{"compound": "densified amorphous SiO2", "system": "one CO molecule", "method": "transition-state theory on rev-vdW-DF2 on r2SCAN+rVV10 geometries", "remark": "not checked against measurements; the glass is a bond-switching model; uncertain by an order of magnitude or more; a real film may be far more permeable", "log10 permeability in mol/(m s Pa) at 25 °C (dilute-gas limit, median of 5 cells)": -50.6, "log10 permeability in mol/(m s Pa) at 200 °C (dilute-gas limit, median of 5 cells)": -37.8, "log10 permeability in mol/(m s Pa) at 400 °C (dilute-gas limit, median of 5 cells)": -31.3, "log10 permeability in mol/(m s Pa) at 900 °C (dilute-gas limit, median of 5 cells)": -24.5}
{"compound": "Si₂₇C₁₈O₄₅H₅₄ model of porous organosilicate glass (SiCOH) with two methyls for every three silicon atoms", "system": "one Cl2 molecule, at the limiting aperture of a single model cell, centered 2.44 Å from the closest atom of the undeformed glass, with a nearest contact of 2.81 Å from diffusant Cl to network H", "method": "transition-state theory on r2SCAN+rVV10", "remark": "not checked against measurements; the glass is a bond-switching model; for the intact gas, which may also react with the glass; uncertain by an order of magnitude or more; a real film may be far more permeable", "log10 P at 200 °C for that cell (dilute-gas permeability P in mol/(m·s·Pa))": -12.6, "log10 P at 400 °C for that cell (dilute-gas permeability P in mol/(m·s·Pa))": -13.1}
{"compound": "hydrogen-free a-SiOC containing 9 at.% carbon (Si₄₂C₁₀O₆₄ cell)", "system": "one H2O molecule, passing through a ring of 14 Si, 2 C and 12 O at one periodic cell's bottleneck, centred 2.95 Å from the nearest atom of the undisturbed structure, closest contact 2.17 Å between H of the gas and O of the glass", "method": "transition-state theory on r2SCAN+rVV10", "remark": "not checked against measurements; the glass is a bond-switching model; for the intact gas, which may also react with the glass; uncertain by an order of magnitude or more; a real film may be far more permeable", "log10 P at 200 °C for that cell (dilute-gas permeability P in mol/(m·s·Pa))": -11.9, "log10 P at 400 °C for that cell (dilute-gas permeability P in mol/(m·s·Pa))": -12.5, "log10 P at 900 °C for that cell (dilute-gas permeability P in mol/(m·s·Pa))": -12.9}